1. intermetallic MgNiCuSn [F-43m, #216]: HSE06 computed band gap 0.00 eV
2. TlAg12Ga5B6O24 [C2], (1-21) surface: r²SCAN specific surface energy 0.56 J m⁻²